Computed values

At the PBEsol+DMFT level, a (100)-oriented NiO3Tl surface [Pnma] (10.6-Å-thick slab) shows a largest lasting moment of a d shell in the paramagnet of 0.952 μB and a largest instantaneous moment of a d shell of 1.428 μB. At the PBEsol+DMFT level, Co8NbTa2Ti [Pmm2] shows a largest lasting moment of a d shell in the paramagnet of 0.296 μB and a largest instantaneous moment of a d shell of 1.763 μB. According to PBEsol+DMFT, a (001) film of Pd4Ni (about 9 Å thick ({100} on the underlying cubic axes), with Li for the outermost Pd) has a largest lasting moment of a d shell in the paramagnet of 0.627 μB, a largest instantaneous moment of a d shell of 1.034 μB and a mass enhancement of the quasiparticles of 3.466. At the PBEsol+DMFT level, NbS4Ti [P2/m] shows a largest lasting moment of a d shell in the paramagnet of 0.138 μB, a largest instantaneous moment of a d shell of 1.666 μB and a mass enhancement of the quasiparticles of 1.107. According to PBEsol+DMFT, a (100)-oriented BiCuO3 surface [Pnma] (9.9-Å-thick slab) has a largest lasting moment of a d shell in the paramagnet of 0.328 μB, a largest instantaneous moment of a d shell of 0.845 μB and a mass enhancement of the quasiparticles of 1.739. According to PBEsol+DMFT, AsFePRuY [C2] has a largest lasting moment of a d shell in the paramagnet of 0.220 μB, a largest instantaneous moment of a d shell of 1.706 μB and a mass enhancement of the quasiparticles of 1.228. According to PBEsol+DMFT, a (10-10)-oriented Ba2F6Ni surface [P-3m1] (9.9-Å-thick slab) has a largest lasting moment of a d shell in the paramagnet of 1.933 μB and a largest instantaneous moment of a d shell of 1.950 μB. At the PBEsol+DMFT level, a (100)-oriented Al8Mo2W surface [C2/m] (9.0-Å-thick slab) shows a largest lasting moment of a d shell in the paramagnet of 0.447 μB, a largest instantaneous moment of a d shell of 1.793 μB and a mass enhancement of the quasiparticles of 1.199. At the PBEsol+DMFT level, a (100)-oriented alpha-O5V2 surface [Pmmn] (3.5-Å-thick slab) shows a largest lasting moment of a d shell in the paramagnet of 0.000 μB and a largest instantaneous moment of a d shell of 1.477 μB. According to PBEsol+DMFT, MnCo2Ge [Fm-3m] has a largest lasting moment of a d shell in the paramagnet of 3.367 μB and a largest instantaneous moment of a d shell of 3.553 μB. At the PBEsol+DMFT level, AgCuNiSn [Ama2] shows a largest lasting moment of a d shell in the paramagnet of 0.065 μB and a largest instantaneous moment of a d shell of 0.935 μB. At the PBEsol+DMFT level, Ni2P2Tm [I4/mmm] shows a largest lasting moment of a d shell in the paramagnet of 0.028 μB, a largest instantaneous moment of a d shell of 0.961 μB and a mass enhancement of the quasiparticles of 1.136.